Q: What does DD-PBE0 on HSE06 geometries give for interstitial Sc in diamond cubic Si (Fd-3m) (charge +2, spin 1/2, about C3v symmetry, nucleus: Sc with 10 Si at 2.49 to 2.83 Å, part of the defect and with the most spin) (remark: not checked against measurements)?
A: The quadrupole coupling eQVzz/h of ⁴⁵Sc is 6.82 MHz.